First-principles data

GaN, interstitial Ni atom (Ni$_\text{i}$), charge +2, spin 1, about C3v symmetry, nucleus: Ga with 4 N at 1.93 to 2.01 Å, 4.07 Å from the atom with the most spin, mean of 3 alike by DD-PBE0 on HSE06 geometries => e²qQ/h for ⁶⁹Ga 22.5 MHz, spin density integrated over the atom's Voronoi cell 0.015 electrons